DFT results

Calculations on a regular Si–O bond near the SiO2/GaN(1-100) interface (1.3 Å into the amorphous SiO2 from interface 1, total charge 0, reaction: Si-O + HF → Si-F + H-O) with RPBE (remark: one path at one site in one model; not checked against measurements) yield an initial-state energy on the reaction path, measured from the bare neutral site and isolated HF of 0.56 eV, an ETS relative to neutral site + HF(g) of 2.19 eV and a FS energy referenced to the separated reactants, neutral site and gas-phase HF of 1.55 eV.

With RPBE, we obtain for an O vacancy near the interface of nitrided SiO2 on the polar faces of 4H-SiC (2.3 Å into the amorphous SiO2 from interface 1, the Si face, (0001), of 4H-SiC against nitrided SiO2, total charge 0, reaction: among the atoms of Si-Si + HF, a step that breaks Si-Si and F-H and forms Si-H, Si-H and Si-F) (remark: one path at one site in one model; not checked against measurements) an initial-state energy on the reaction path, measured from the bare neutral site and isolated HF of 0.75 eV and a FS energy referenced to the separated reactants, neutral site and gas-phase HF of 1.23 eV.

Calculations on a normal Si–Si bond in the vicinity of the Si(001)-SiO2 interface (model no. 2) (1.9 Å into the Si from interface 1, total charge 0, reaction: Si-Si + HF → Si-F + H-Si) with r2SCAN+rVV10 (remark: one path at one site in one model; an end point may not be fully relaxed; the reactants have a lower arrangement; not checked against measurements) yield an initial-state energy on the reaction path, measured from the bare neutral site and isolated HF of -0.28 eV.